Calculated properties

We ran r2SCAN+U on Cu32Hg15CrO64 (space group I-4) and found that its crystal density is 8.28 g/cm3, its formation energy with respect to competing phases is 83 meV atom⁻¹ and its density of states at the Fermi level is 0.08 per eV per atom. When FeGeAsO6 (space group P-31c) is calculated with DFT-HSE06, the site magnetic moment (max.) is 4.14 Bohr magnetons, the net magnetization is 0.00 T and the energetic preference for ferromagnetism over the lowest-lying alternative ordering is -18 meV per magnetic atom. When triclinic Bi16Ge16RhTe47 (space group P1) is calculated with r2SCAN+rVV10, the atomic volume is 33.3 Å³ per atom. We ran DFT-r2SCAN on monoclinic C3TiV2 (space group C2/m) and found that its atomic volume is 9.3 Å³ per atom. When the (013) surface of Pd4PbSb3 (space group Imm2) is calculated with DFT-r2SCAN, the γ_surf is 0.78 J/m². We ran the study of a defect (r2SCAN, against HSE06's band edges) on interstitial Li in Sr2Al6O11 (space group Pnnm) and found that its E_form (mid-gap Fermi level, growth conditions favoring the defect) is -0.54 eV and its interstitial formation energy at mid-gap (elemental reference) is -1.26 eV. When scheelite-type CaF4Zn is calculated with DFT-HSE06, the calculated smallest direct gap is 7.63 eV, the crystal density is 3.87 g/cm3 and the formation energy with respect to competing phases is 6 meV atom⁻¹. We ran r2SCAN+rVV10 on Ag32Sn7WSe32 (space group Cm) and found that its atomic volume is 24.2 Å³ per atom. We ran DFT-r2SCAN on the (010) surface of Sc2Mn3Ir (space group C2/m) and found that its electron work function is 3.91 eV. When triclinic Co3Ni8O32P8Pb (space group P1) is calculated with r2SCAN+U, the G-modulus is 44 GPa and the Young modulus is 115 GPa. When the (010) monoclinic LuO4W surface (space group P2/c) is calculated with PET-MAD, on structures that it relaxed and DFT didn't (remark: on (010), O next to Lu and W, H to O), the MLIP energy of adjacent coadsorbed H2O fragments (MLIP-relaxed structures) is -0.66 eV. We ran RPBE on the (103) surface of ThAu2Si2 (space group I4/mmm) and found that its oxygen adsorption energy calculated with the RPBE functional is -1.42 eV. We ran DFT-r2SCAN on monoclinic Ca3MoO6 (space group P21/c) and found that its static dielectric constant is 29.0. When the (21-31) phenakite-type Be2GeO4 surface is calculated with G₀W₀@r2SCAN, with the vacuum from r2SCAN (remark: about 0.9 eV less on a face of like energy), the electron affinity χ of the lowest-energy surface from G_0W_0 is 2.49 eV and the G₀W₀ ionization energy (IE) of the lowest-energy facet is 10.07 eV. We ran DFT-r2SCAN on a native N interstitial in hexagonal GeNZr2 (space group P63/mmc) and found that its single-atom nitrogen binding energy in the host is 0.82 eV, its relaxation volume Ω_rel of an interstitial nitrogen atom is 6.7 Å³ and its ΔM_tot of the cell on adding one N atom is 0.00 Bohr magnetons. We ran DFT-r2SCAN on the (100) surface of NiSnP (space group P21/c) (no spin) and found that its electron work function is 4.05 eV. When rhombohedral ClHTi (space group R-3m) is calculated with DFT-r2SCAN, the G-modulus is 15 GPa and the Young modulus is 38 GPa. When the (10-14) rhombohedral CeOSi surface (space group R-3m) is calculated with DFT-r2SCAN (remark: on (10−14), N next to Ce, H to O), the adsorption energy ΔE_ads of NH3 dissociated into neighboring fragments, calculated with r2SCAN is -0.26 eV. When the (11-20) surface of CrFe11Si4 (space group R-3m) is calculated with RPBE, the hydrogen adsorption energy calculated with the RPBE functional is -0.73 eV, the *CH3 adsorption energy ΔE from RPBE is 0.18 eV and the DFT-RPBE adsorption energy of atomic hydrogen minus that of CH3 is -0.91 eV. When tetragonal Ba3O6Sc2 (space group I4/mmm) is calculated with DFT-HSE06, the ΔE for the lowest-energy site swap of two unlike atoms is 2.90 eV. We ran DD-RSH-CAM with spin-orbit coupling on BiSc3S6 (space group P21/m) and found that its calculated DD-RSH-CAM direct–fundamental gap difference Eg,dir − Eg is 0.11 eV. We ran DFT-r2SCAN on hexagonal B4CrV (space group P6/mmm) and found that its calculated band gap Eg is 0.00 eV. We ran r2SCAN+rVV10 on the (110) orthorhombic FeSi2 surface (space group Cmce) and found that its electron affinity at the semilocal level is 4.10 eV and its ionization potential (semilocal DFT) is 5.08 eV. As measured, FeSi2 (β, Cmce) has an ionisation energy of 4.71 eV (n-type film, epitaxial on Si(111), photoelectron threshold). When monoclinic Co8Rh15S32Zr (space group Cm) is calculated with DFT-r2SCAN (remark: the magnetic order is undecided), the magnetic moment is 0.09 μB per atom.